Computed values

According to r2SCAN+rVV10, rhodium (100) surface, bare before adsorption, with 0.9 × 10¹⁴ N atoms/cm² adsorbed (1.15 nm² slab cell) (remark: its electronic state is in doubt) has a number of broken back bonds in the cell of 0. According to r2SCAN+rVV10, an initially bare α-Al2O3(1-102) slab carrying 0.8 adsorbed HBr per nm² (1.22 nm² slab cell) has a number of broken back bonds in the cell of 0.